{"compound": "F_O defect in a-In-Ga-Zn-O with a cation ratio of In:Ga:Zn = 1:1:2", "system": "O site originally coordinated by two Ga at 1.84 and 1.88 Å and one Zn at 1.97 Å", "method": "HSE06 hybrid DFT", "remark": "a learned potential made the glass; not checked against measurements; one site in one model; includes a lasting rearrangement of the glass", "energy change on filling the oxygen vacancy from ½F2 (charge 0 before and +1 after, Fermi level at the conduction band edge, negative if favourable) [eV]": -4.64, "energy change on filling the oxygen vacancy from ½F2 (charge +2 before and +1 after, Fermi level at the conduction band edge, negative if favourable) [eV]": -3.89}
{"compound": "F on O's site in amorphous In-Ga oxide (In:Ga = 1:1)", "system": "at an O site originally bonded to Ga at 2.02 Å, In at 2.09 Å, In at 2.17 Å, In at 2.33 Å", "method": "HISS", "remark": "a learned potential made the glass; not checked against measurements; one site in one model", "energy change on filling the oxygen vacancy from ½F2 (charge 0 before and +1 after, Fermi level at the conduction band edge, negative if favourable) [eV]": -3.64, "energy change on filling the oxygen vacancy from ½F2 (charge +2 before and +1 after, Fermi level at the conduction band edge, negative if favourable) [eV]": -5.80}
{"compound": "substitutional nitrogen impurity (N_O) in low-density (4.75 g cm⁻³) amorphous InGaZnO4", "system": "on O site, pre-defect bond distances to Zn/In/In = 2.06/2.07/2.09 Å", "method": "DD-PBE0", "remark": "a learned potential made the glass; not checked against measurements, and a related check on crystals missed; one site in one model", "energy change on filling the oxygen vacancy from ½N2 (charge 0 before and -1 after, Fermi level at the conduction band edge, negative if favourable) [eV]": 0.61, "energy change on filling the oxygen vacancy from ½N2 (charge +2 before and -1 after, Fermi level at the conduction band edge, negative if favourable) [eV]": -1.79}
{"compound": "F-for-O substitution in amorphous In-Zn oxide with 1 In to every 3 Zn", "system": "O site, pre-defect nearest-neighbor distances 2.08 Å (In), 2.11 Å (In), 2.15 Å (Zn), 2.35 Å (In)", "method": "r2SCAN meta-GGA", "remark": "a learned potential made the glass; not checked against measurements; one site in one model", "energy change on filling the oxygen vacancy from ½F2 (charge 0 before and +1 after, Fermi level at the conduction band edge, negative if favourable) [eV]": -4.39, "energy change on filling the oxygen vacancy from ½F2 (charge +2 before and +1 after, Fermi level at the conduction band edge, negative if favourable) [eV]": -3.43}
{"compound": "N-for-O substitution in amorphous Ga-Zn oxide with 2 Ga to every 1 Zn", "system": "at the oxygen site whose three bonds to gallium measured 1.89, 1.93 and 1.96 Å before defect formation", "method": "HSE06 (relaxed in HSE06)", "remark": "a learned potential made the glass; not checked against measurements, and a related check on crystals missed; one site in one model; includes a lasting rearrangement of the glass", "energy change on filling the oxygen vacancy from ½N2 (charge 0 before and -1 after, Fermi level at the conduction band edge, negative if favourable) [eV]": -1.23, "energy change on filling the oxygen vacancy from ½N2 (charge +2 before and -1 after, Fermi level at the conduction band edge, negative if favourable) [eV]": -0.92}
{"compound": "F_O defect in a-In-Ga-Zn-O with a cation ratio of In:Ga:Zn = 2:1:3", "system": "oxygen site, original nearest neighbors: Ga 1.87 Å, Zn 1.97 Å, Zn 2.02 Å, Zn 2.20 Å", "method": "HSE06 hybrid DFT", "remark": "a learned potential made the glass; not checked against measurements; one site in one model", "energy change on filling the oxygen vacancy from ½F2 (charge 0 before and +1 after, Fermi level at the conduction band edge, negative if favourable) [eV]": -5.04, "energy change on filling the oxygen vacancy from ½F2 (charge +2 before and +1 after, Fermi level at the conduction band edge, negative if favourable) [eV]": -4.16}
{"compound": "N-for-O substitution in amorphous In-Zn oxide with 2 In to every 1 Zn", "system": "site: O, original coordination: 4 In (2.10, 2.18, 2.26, 2.26 Å)", "method": "r2SCAN meta-GGA", "remark": "a learned potential made the glass; not checked against measurements, and a related check on crystals missed; one site in one model", "energy change on filling the oxygen vacancy from ½N2 (charge 0 before and -1 after, Fermi level at the conduction band edge, negative if favourable) [eV]": 1.16, "energy change on filling the oxygen vacancy from ½N2 (charge +2 before and -1 after, Fermi level at the conduction band edge, negative if favourable) [eV]": 2.36}
{"compound": "F-for-O substitution in amorphous Ga-Zn oxide with 1 Ga to every 5 Zn", "system": "site: O, original coordination: 4 Zn (1.89, 1.94, 1.96, 2.19 Å)", "method": "HSE06 (relaxed in HSE06)", "remark": "a learned potential made the glass; not checked against measurements; one site in one model", "energy change on filling the oxygen vacancy from ½F2 (charge 0 before and +1 after, Fermi level at the conduction band edge, negative if favourable) [eV]": -3.63, "energy change on filling the oxygen vacancy from ½F2 (charge +2 before and +1 after, Fermi level at the conduction band edge, negative if favourable) [eV]": -4.45}
{"compound": "F-for-O substitution in amorphous In-Zn oxide with 5 In to every 1 Zn", "system": "on O site, pre-defect bond distances to Zn/In/In = 1.93/2.10/2.14 Å", "method": "DD-PBE0", "remark": "a learned potential made the glass; not checked against measurements; one site in one model", "energy change on filling the oxygen vacancy from ½F2 (charge 0 before and +1 after, Fermi level at the conduction band edge, negative if favourable) [eV]": -5.12, "energy change on filling the oxygen vacancy from ½F2 (charge +2 before and +1 after, Fermi level at the conduction band edge, negative if favourable) [eV]": -4.23}
{"compound": "F-for-O substitution in amorphous In-Ga oxide with 1 In to every 5 Ga", "system": "at the oxygen site whose three bonds to gallium measured 1.83, 1.95 and 1.95 Å before defect formation", "method": "r2SCAN meta-GGA", "remark": "a learned potential made the glass; not checked against measurements; one site in one model", "energy change on filling the oxygen vacancy from ½F2 (charge 0 before and +1 after, Fermi level at the conduction band edge, negative if favourable) [eV]": -5.26, "energy change on filling the oxygen vacancy from ½F2 (charge +2 before and +1 after, Fermi level at the conduction band edge, negative if favourable) [eV]": -4.82}
{"compound": "F_O defect in a-In-Ga-Zn-O with a cation ratio of In:Ga:Zn = 4:2:3", "system": "on O site, pre-defect bond distances to Ga/In/In = 1.85/2.09/2.14 Å", "method": "HISS", "remark": "a learned potential made the glass; not checked against measurements; one site in one model", "energy change on filling the oxygen vacancy from ½F2 (charge 0 before and +1 after, Fermi level at the conduction band edge, negative if favourable) [eV]": -4.63, "energy change on filling the oxygen vacancy from ½F2 (charge +2 before and +1 after, Fermi level at the conduction band edge, negative if favourable) [eV]": -5.29}
{"compound": "N_O defect in a-In-Ga-Zn-O with a cation ratio of In:Ga:Zn = 3:1:1", "system": "at the oxygen site whose three bonds to indium measured 2.09, 2.12 and 2.15 Å before defect formation", "method": "HISS", "remark": "a learned potential made the glass; not checked against measurements, and a related check on crystals missed; one site in one model", "energy change on filling the oxygen vacancy from ½N2 (charge +2 before and -1 after, Fermi level at the conduction band edge, negative if favourable) [eV]": 0.89}
{"compound": "Cl on O's site in amorphous In-Zn oxide (In:Zn = 1:2)", "system": "at an O site originally bonded to Zn at 2.02 Å, Zn at 2.04 Å, In at 2.09 Å, In at 2.16 Å", "method": "HISS", "remark": "a learned potential made the glass; not checked against measurements; one site in one model", "energy change on filling the oxygen vacancy from ½Cl2 (charge 0 before and +1 after, Fermi level at the conduction band edge, negative if favourable) [eV]": -1.67, "energy change on filling the oxygen vacancy from ½Cl2 (charge +2 before and +1 after, Fermi level at the conduction band edge, negative if favourable) [eV]": -1.71}
{"compound": "N on O's site in amorphous In2O3", "system": "mean over sites", "method": "HSE06 hybrid DFT", "remark": "a learned potential made the glass; not checked against measurements, and a related check on crystals missed; the sites that gave a value needn't be typical", "energy change on filling the oxygen vacancy from ½N2 (charge 0 before and -1 after, Fermi level at the conduction band edge, negative if favourable) [eV]": 1.13, "energy change on filling the oxygen vacancy from ½N2 (charge +2 before and -1 after, Fermi level at the conduction band edge, negative if favourable) [eV]": 2.21}
{"compound": "F on O's site in amorphous In-Ga-Zn oxide (In:Ga:Zn = 3:2:1)", "system": "at an O site originally bonded to Ga at 2.00 Å, In at 2.15 Å, In at 2.17 Å, In at 2.23 Å", "method": "r2SCAN meta-GGA", "remark": "a learned potential made the glass; not checked against measurements; one site in one model", "energy change on filling the oxygen vacancy from ½F2 (charge 0 before and +1 after, Fermi level at the conduction band edge, negative if favourable) [eV]": -5.19, "energy change on filling the oxygen vacancy from ½F2 (charge +2 before and +1 after, Fermi level at the conduction band edge, negative if favourable) [eV]": -4.00}
{"compound": "F_O defect in a-In-Ga-Zn-O with a cation ratio of In:Ga:Zn = 10:1:1", "system": "averaged across sites", "method": "DD-PBE0", "remark": "a learned potential made the glass; not checked against measurements", "energy change on filling the oxygen vacancy from ½F2 (charge +2 before and +1 after, Fermi level at the conduction band edge, negative if favourable) [eV]": -4.50}
{"compound": "F-for-O substitution in amorphous In-Ga oxide with 1 In to every 2 Ga", "system": "on O site, pre-defect bond distances to Ga/In/In = 1.84/2.11/2.19 Å", "method": "DD-PBE0", "remark": "a learned potential made the glass; not checked against measurements; one site in one model", "energy change on filling the oxygen vacancy from ½F2 (charge 0 before and +1 after, Fermi level at the conduction band edge, negative if favourable) [eV]": -3.52, "energy change on filling the oxygen vacancy from ½F2 (charge +2 before and +1 after, Fermi level at the conduction band edge, negative if favourable) [eV]": -5.81}
{"compound": "N_O defect in a-In-Ga-Zn-O with a cation ratio of In:Ga:Zn = 4:1:1", "system": "site: O, original coordination: 4 In (2.12, 2.15, 2.17, 2.20 Å)", "method": "DD-PBE0", "remark": "a learned potential made the glass; not checked against measurements, and a related check on crystals missed; one site in one model", "energy change on filling the oxygen vacancy from ½N2 (charge 0 before and -1 after, Fermi level at the conduction band edge, negative if favourable) [eV]": 0.17, "energy change on filling the oxygen vacancy from ½N2 (charge +2 before and -1 after, Fermi level at the conduction band edge, negative if favourable) [eV]": 0.85}
{"compound": "F on O's site in amorphous In-Ga oxide (In:Ga = 3:1)", "system": "mean over 4 sites with 3 In + 1 Ga around the replaced O", "method": "HSE06 hybrid DFT", "remark": "a learned potential made the glass; not checked against measurements; the sites that gave a value needn't be typical", "energy change on filling the oxygen vacancy from ½F2 (charge 0 before and +1 after, Fermi level at the conduction band edge, negative if favourable) [eV]": -4.42}
{"compound": "F_O defect in a-In-Ga-Zn-O with a cation ratio of In:Ga:Zn = 2:1:2", "system": "oxygen site, original nearest neighbors: Ga 1.82 Å, In 2.17 Å, In 2.27 Å, In 2.31 Å", "method": "HSE06 hybrid DFT", "remark": "a learned potential made the glass; not checked against measurements; one site in one model", "energy change on filling the oxygen vacancy from ½F2 (charge 0 before and +1 after, Fermi level at the conduction band edge, negative if favourable) [eV]": -4.31, "energy change on filling the oxygen vacancy from ½F2 (charge +2 before and +1 after, Fermi level at the conduction band edge, negative if favourable) [eV]": -4.32}
{"compound": "Cl_O defect in a-In-Ga-Zn-O with a cation ratio of In:Ga:Zn = 2:3:1", "system": "averaged across sites", "method": "HSE06 (relaxed in HSE06)", "remark": "a learned potential made the glass; not checked against measurements; the sites that gave a value needn't be typical", "energy change on filling the oxygen vacancy from ½Cl2 (charge 0 before and +1 after, Fermi level at the conduction band edge, negative if favourable) [eV]": -1.23, "energy change on filling the oxygen vacancy from ½Cl2 (charge +2 before and +1 after, Fermi level at the conduction band edge, negative if favourable) [eV]": -1.83}
{"compound": "Cl_O defect in a-In-Ga-Zn-O with a cation ratio of In:Ga:Zn = 1:2:1", "system": "on the O site with neighbors Ga (1.95 Å), Ga (1.98 Å), Zn (2.03 Å) and In (2.16 Å) in the pristine host", "method": "HISS", "remark": "a learned potential made the glass; not checked against measurements; one site in one model", "energy change on filling the oxygen vacancy from ½Cl2 (charge 0 before and +1 after, Fermi level at the conduction band edge, negative if favourable) [eV]": -2.02, "energy change on filling the oxygen vacancy from ½Cl2 (charge +2 before and +1 after, Fermi level at the conduction band edge, negative if favourable) [eV]": -3.05}
{"compound": "substitutional F at the O site in amorphous Ga2O3", "system": "at the oxygen site whose three bonds to gallium measured 1.83, 1.90 and 1.93 Å before defect formation", "method": "DD-PBE0", "remark": "a learned potential made the glass; not checked against measurements; one site in one model", "energy change on filling the oxygen vacancy from ½F2 (charge 0 before and +1 after, Fermi level at the conduction band edge, negative if favourable) [eV]": -3.12, "energy change on filling the oxygen vacancy from ½F2 (charge +2 before and +1 after, Fermi level at the conduction band edge, negative if favourable) [eV]": -6.20}
{"compound": "Cl on O's site in amorphous In-Ga-Zn oxide (In:Ga:Zn = 1:3:6)", "system": "at an O site originally bonded to Ga at 1.84 Å, Zn at 1.99 Å, Zn at 2.01 Å, Zn at 2.07 Å", "method": "HSE06 hybrid DFT", "remark": "a learned potential made the glass; not checked against measurements; one site in one model", "energy change on filling the oxygen vacancy from ½Cl2 (charge 0 before and +1 after, Fermi level at the conduction band edge, negative if favourable) [eV]": -2.01, "energy change on filling the oxygen vacancy from ½Cl2 (charge +2 before and +1 after, Fermi level at the conduction band edge, negative if favourable) [eV]": -2.19}
{"compound": "Cl_O defect in a-In-Ga-Zn-O with a cation ratio of In:Ga:Zn = 1:1:4", "system": "O site originally coordinated by two Ga at 1.85 and 1.85 Å and one Zn at 1.92 Å", "method": "HISS", "remark": "a learned potential made the glass; not checked against measurements; one site in one model", "energy change on filling the oxygen vacancy from ½Cl2 (charge 0 before and +1 after, Fermi level at the conduction band edge, negative if favourable) [eV]": -1.89, "energy change on filling the oxygen vacancy from ½Cl2 (charge +2 before and +1 after, Fermi level at the conduction band edge, negative if favourable) [eV]": -2.76}
{"compound": "Cl-for-O substitution in amorphous In-Ga oxide with 2 In to every 1 Ga", "system": "site: O, original coordination: 4 In (2.08, 2.14, 2.15, 2.40 Å)", "method": "HSE06 hybrid DFT", "remark": "a learned potential made the glass; not checked against measurements; one site in one model", "energy change on filling the oxygen vacancy from ½Cl2 (charge 0 before and +1 after, Fermi level at the conduction band edge, negative if favourable) [eV]": -1.03, "energy change on filling the oxygen vacancy from ½Cl2 (charge +2 before and +1 after, Fermi level at the conduction band edge, negative if favourable) [eV]": -0.70}
{"compound": "F on O's site in amorphous In-Ga-Zn oxide (In:Ga:Zn = 1:4:1)", "system": "at an O site originally bonded to Ga at 1.83 Å, Ga at 1.87 Å, Ga at 1.97 Å", "method": "HISS", "remark": "a learned potential made the glass; not checked against measurements; one site in one model", "energy change on filling the oxygen vacancy from ½F2 (charge 0 before and +1 after, Fermi level at the conduction band edge, negative if favourable) [eV]": -4.41, "energy change on filling the oxygen vacancy from ½F2 (charge +2 before and +1 after, Fermi level at the conduction band edge, negative if favourable) [eV]": -5.73}
{"compound": "Cl-for-O substitution in amorphous In-Zn oxide with 1 In to every 5 Zn", "system": "at an O position whose bonds measured 2.00 and 2.11 Å to Zn and 2.15 and 2.21 Å to In before the defect was created", "method": "HISS", "remark": "a learned potential made the glass; not checked against measurements; one site in one model", "energy change on filling the oxygen vacancy from ½Cl2 (charge 0 before and +1 after, Fermi level at the conduction band edge, negative if favourable) [eV]": -1.81, "energy change on filling the oxygen vacancy from ½Cl2 (charge +2 before and +1 after, Fermi level at the conduction band edge, negative if favourable) [eV]": -2.16}
{"compound": "N_O defect in a-In-Ga-Zn-O with a cation ratio of In:Ga:Zn = 5:1:3", "system": "on O site, pre-defect bond distances to Zn/In/In = 1.99/2.05/2.09 Å", "method": "DD-PBE0", "remark": "a learned potential made the glass; not checked against measurements, and a related check on crystals missed; one site in one model", "energy change on filling the oxygen vacancy from ½N2 (charge 0 before and -1 after, Fermi level at the conduction band edge, negative if favourable) [eV]": 1.56, "energy change on filling the oxygen vacancy from ½N2 (charge +2 before and -1 after, Fermi level at the conduction band edge, negative if favourable) [eV]": 0.88}
{"compound": "F_O defect in a-In-Ga-Zn-O with a cation ratio of In:Ga:Zn = 2:1:1", "system": "at an O position whose bonds measured 1.99 and 2.02 Å to Zn and 2.15 and 2.17 Å to In before the defect was created", "method": "r2SCAN meta-GGA", "remark": "a learned potential made the glass; not checked against measurements; one site in one model", "energy change on filling the oxygen vacancy from ½F2 (charge 0 before and +1 after, Fermi level at the conduction band edge, negative if favourable) [eV]": -5.14, "energy change on filling the oxygen vacancy from ½F2 (charge +2 before and +1 after, Fermi level at the conduction band edge, negative if favourable) [eV]": -5.24}